Simulation summary

At the r²SCAN level, ScFe6P4 in No. 187 shows a slope of ln(magnetic moment) vs. ln(volume) of 3.19 and a bulk modulus of elasticity of 131 GPa.
According to r2SCAN+rVV10, Ba2Zn in No. 139 has a plasma frequency ωp of 3.60 eV, a Fermi velocity vF (rms) of 4.36 ×10⁵ m/s, a resistivity–mean free path product (ρλ) of 17.5 ×10⁻¹⁶ Ω m², a minimum unscreened plasma frequency of 3.13 eV, a Drude plasma energy (maximum over directions) of 3.82 eV and a ρ × λ (best axis) of 15.5 ×10⁻¹⁶ Ω m².
At the HSE06 level, YPt3Sb in No. 107 shows a theoretical band gap of 0.00 eV.
According to r²SCAN, BaAg6Sn2 in P4/mmm has an imaginary part of the interband dielectric function at 0.5 eV of 42, an imaginary part of the interband dielectric function at 0.75 eV of 48, an imaginary part of the interband dielectric function at 1 eV of 32, an imaginary part of the interband dielectric function at 1.25 eV of 26, an imaginary part of the interband dielectric function at 1.5 eV of 15 and an imaginary part of the interband dielectric function at 2 eV of 17.